Simulation summary

Crystal  Space group  Case  Theory  Result
monoclinic TlCdFBr2  P2_1/m  -1% (001) biaxial strain  rVV10  elastic strain energy 0.729 meV atom⁻¹; average of the two in-plane principal stresses (tension taken as positive) -0.418 GPa
Al4P3Sb  R3m  +1.2% uniaxial strain along [0001]  r²SCAN  elastic strain energy 1.465 meV atom⁻¹; uniaxial stress (tension positive) 1.738 GPa
hexagonal BaBr2  -  [1-100] axis strained uniaxially by -1.5%  TM  elastic strain energy 0.878 meV atom⁻¹; uniaxial stress (tension positive) -0.548 GPa
monoclinic Ag2HgSnS3Se  Cm  uniaxially strained by +2% along [010], zero transverse strain  r²SCAN  elastic strain energy 2.292 meV atom⁻¹; uniaxial stress (tension positive) 1.435 GPa
orthorhombic Nb5Cr  Cmmm  -2.4% (010) biaxial strain  SevenNet-l3i5 (machine-learned potential)  elastic strain energy 10.53 meV atom⁻¹; average of the two in-plane principal stresses (tension taken as positive) -3.880 GPa
zincblende ZnS  -  [001] axis strained uniaxially by -1%  r²SCAN  elastic strain energy 0.359 meV atom⁻¹; uniaxial stress (tension positive) -0.580 GPa
rock-salt GaN  Fm-3m  +2% uniaxial strain along [001], other dimensions held  BEEF-vdW  elastic strain energy 3.276 meV atom⁻¹; uniaxial stress (tension positive) 5.364 GPa
tetragonal TaP  I4_1md  uniaxially strained by -3.6% along [001], zero transverse strain  vdW-DF2  elastic strain energy 18.00 meV atom⁻¹; uniaxial stress (tension positive) -9.756 GPa
YGaF6  Fm-3m  -2% biaxial strain in the (001) plane  PET-MAD-S 1.6+D3(BJ) (machine-learned potential)  elastic strain energy 11.65 meV atom⁻¹; average of the two in-plane principal stresses (tension taken as positive) -5.882 GPa
wurtzite InP  -  [1-100] axis strained uniaxially by +0.5%  GGA-PBEsol  elastic strain energy 0.145 meV atom⁻¹; uniaxial stress (tension positive) 0.439 GPa
InSb-I  -  [001] axis strained uniaxially by +2.4%  GGA-PBEsol  elastic strain energy 2.285 meV atom⁻¹; uniaxial stress (tension positive) 0.932 GPa
trigonal Mg3ZnO4  P3m1  +1.5% biaxial strain parallel to (0001), zero out-of-plane strain  rigid-ion Morse (force field)  elastic strain energy 4.814 meV atom⁻¹; average of the two in-plane principal stresses (tension taken as positive) 4.151 GPa
monoclinic BiSb3STe5  Pm  [001] axis strained uniaxially by +2.4%  rev-vdW-DF2  elastic strain energy 1.343 meV atom⁻¹; uniaxial stress (tension positive) 0.526 GPa
hexagonal ZnMoN2  P6_3/mmc  -1.5% (10-10) biaxial strain  PET-MAD-S 1.6+D3(BJ) (machine-learned potential)  elastic strain energy 8.360 meV atom⁻¹; average of the two in-plane principal stresses (tension taken as positive) -9.432 GPa
trirutile ZnTa2O6  -  [001] axis strained uniaxially by +1.5%  GGA-PBEsol  elastic strain energy 2.103 meV atom⁻¹; uniaxial stress (tension positive) 3.909 GPa
rhombohedral Ga2Al5As2Sb5  R3m  [0001] axis strained uniaxially by -1.2%  PET-OMat-S (machine-learned potential)  elastic strain energy 1.271 meV atom⁻¹; uniaxial stress (tension positive) -1.183 GPa